RuVSbO₆ (P4₂nm, no. 102); r2SCAN meta-GGA; net magnetic moment 0.00 μB per atom
Ba₆Cr₅Ge₅O₂₄ (I4₁/a, no. 88); r2SCAN+U (remark: the magnetic order is undecided); net magnetic moment 0.25 μB per atom
KCuFe₂S₄ (I4̄m2, no. 119); r2SCAN meta-GGA; net magnetic moment 0.00 μB per atom
NiCl₂ (R3̄m, no. 166); HSE06 hybrid DFT; net magnetic moment 0.00 μB per atom
Ta₃SI₇ (Cm, no. 8); r2SCAN+rVV10; net magnetic moment 0.00 μB per atom
NiAs-type VTe; DFT (PBE); net magnetic moment 0.00 μB per atom
Gd₂PtGe (Amm2, no. 38); r2SCAN meta-GGA; net magnetic moment 0.01 μB per atom
BaV₂Cl₆ (P3̄1m, no. 162); r2SCAN+U (remark: the magnetic order is undecided); net magnetic moment 0.67 μB per atom
CrNi₂H₂ (C2/m, no. 12); r2SCAN meta-GGA; net magnetic moment 0.00 μB per atom
Na₅OsO₆ (C2/m, no. 12); r2SCAN meta-GGA; net magnetic moment 0.08 μB per atom
CdSc2S4 (Fd-3m); HSEsol; net magnetic moment 0.00 μB per atom
LiMnNiSn (F-43m); r2SCAN meta-GGA; net magnetic moment 1.01 μB per atom
Al₂O₃ (Cmc2₁, no. 36); r2SCAN meta-GGA; net magnetic moment 0.00 μB per atom
DyPt₂In (Fm3̄m, no. 225); DFT (PBE) (remark: 4f moments left out); net magnetic moment 0.00 μB per atom
Ga₂HfSe₄ (P3̄m1, no. 164); r2SCAN meta-GGA; net magnetic moment 0.00 μB per atom
GdLu₃S₆ (R3, no. 146); DFT (PBE); net magnetic moment 0.70 μB per atom
Ca₇UP₂ (R3̄m, no. 166); r2SCAN meta-GGA; net magnetic moment 0.00 μB per atom
Mn3Pd7O20 (P2/m); r2SCAN+U (remark: the magnetic order is undecided); net magnetic moment 0.30 μB per atom
Re₃B (Cmcm, no. 63); DFT (PBE); net magnetic moment 0.00 μB per atom
Ni₂RhTiO₆ (R3, no. 146); r2SCAN+U; net magnetic moment 0.30 μB per atom
Ti2VCo6Ge3 (I4/mmm); r2SCAN meta-GGA; net magnetic moment 0.58 μB per atom
K₃U₄O₁₃ (I4/mmm, no. 139); r2SCAN meta-GGA; net magnetic moment 0.00 μB per atom
Tl₂ScCrF₆ (I4/mmm, no. 139); r2SCAN+U; net magnetic moment 0.00 μB per atom
Li₆NBr₃ (Fm3̄m, no. 225); HSE06 hybrid DFT; net magnetic moment 0.00 μB per atom
AgIrF7 (Imma); DFT (PBE); net magnetic moment 0.24 μB per atom
rock-salt ZrN; DFT (PBE); net magnetic moment 0.00 μB per atom
SnMo₆S₈ (R3̄, no. 148); r2SCAN meta-GGA; net magnetic moment 0.00 μB per atom
BaCd₂P₂ (I4/mmm, no. 139); r2SCAN+rVV10; net magnetic moment 0.00 μB per atom
LaCu3Ga4O12 (C2/m); r2SCAN meta-GGA; net magnetic moment 0.00 μB per atom
Cd₃Ni₄O₈ (R3̄m, no. 166); r2SCAN meta-GGA; net magnetic moment 0.00 μB per atom
Cs5GdSe4 (P-4m2); DFT (PBE); net magnetic moment 0.70 μB per atom
Fe2SiO4F (P-1); r2SCAN+U; net magnetic moment 0.00 μB per atom